r2SCAN+rVV10 run on BiZnAlSe₄ (211) [P4/nnc] finished: surface formation energy = 0.43 J/m2
r2SCAN run on ScSbTe3 [Fddd], (010) surface finished: surface formation energy = 0.24 J/m2
r2SCAN run on Li2O [I41/amd], (103) surface finished: surface formation energy = 0.82 J/m2
r2SCAN+rVV10 run on AlSb3 [P3m1], (10-11) surface (remark: may be polar) finished: surface formation energy = 0.42 J/m2
r2SCAN+rVV10 run on SeO2 [P42/mbc], (301) surface finished: surface formation energy = 0.43 J/m2
r2SCAN+rVV10 run on MnRhZr₂Te₂ (101) [P4̄m2], non-spin-polarized (remark: may be polar) finished: surface formation energy = 1.62 J/m2
r2SCAN+rVV10 run on PtSnS₄ (011̄8) [R3̄m] finished: surface formation energy = 0.75 J/m2
r2SCAN run on Zn₄In₂As₃I₅ (010) [Pmm2] finished: surface formation energy = 0.15 J/m2
r2SCAN run on RbSbTeO6 [Imma], (101) surface finished: surface formation energy = 1.15 J/m2
r2SCAN run on IrB (101̄0) [P6̄m2] finished: surface formation energy = 1.99 J/m2
r2SCAN run on BaYAlTiO₆ (110) [Cm] finished: surface formation energy = 1.28 J/m2
r2SCAN run on Mg₈Ni₃Mn₂O₁₃ (132̄) [P1] finished: surface formation energy = 1.03 J/m2
r2SCAN+rVV10 run on K2Sn2O3 [I213], (110) surface finished: surface formation energy = 0.67 J/m2
r2SCAN run on AgZn₂AuO₄ (201) [C2/m] finished: surface formation energy = 0.83 J/m2
r2SCAN run on Sn3Ta4O13 [R3m], (11-20) surface finished: surface formation energy = 0.92 J/m2
r2SCAN+U run on Lu₂BiGa₃Mo₂O₁₂ (001) [I4₁/acd] (remark: may be polar) finished: surface formation energy = 1.43 J/m2
r2SCAN+rVV10 run on K5InSe4 [P21/c], (320) surface finished: surface formation energy = 0.31 J/m2
r2SCAN run on HfGa₂Al (111) [P4/mmm] finished: surface formation energy = 0.75 J/m2
r2SCAN run on orthorhombic Sr₂Si (102) finished: surface formation energy = 0.69 J/m2
r2SCAN run on Mg7Cd3Se2S8 [P3m1], (11-21) surface finished: surface formation energy = 0.59 J/m2
r2SCAN run on PbHfO3 [R3c], (01-15) surface finished: surface formation energy = 1.16 J/m2
r2SCAN run on InPb₄Bi (031) [Amm2] finished: surface formation energy = 0.29 J/m2
r2SCAN+rVV10 run on ZnPdO₃ (112̄0) [R3c] finished: surface formation energy = 1.96 J/m2
r2SCAN+rVV10 run on CaIn₂SbAs (011̄1) [P3̄m1] (remark: perhaps lowered by a distortion) finished: surface formation energy = 0.75 J/m2